bare cubic TaN(100), distorted versus amorphous SiO2 with 4.1 OH per nm², initial uptake of bis(2,4-dimethylpentadienyl)ruthenium with no inhibitor, at 10 Pa precursor by transition-state theory on optB88-vdW//r²SCAN+rVV10 (no better than guessing on published processes) (remark: r2SCAN+rVV10 missed its lab check on sticking probabilities; first steps on ideal surfaces, not a film's selectivity; one patch of a glass that a learned potential made; the slab has a lower form; this approach missed its lab check on selectivity; uptake on SiO2 is rough; uptake on TaN(100) may be too high) => base-10 logarithm of the TaN(100)-to-SiO2 uptake rate ratio at 250 °C 4.6, base-10 logarithm of the TaN(100)-to-SiO2 uptake rate ratio at 350 °C 4.3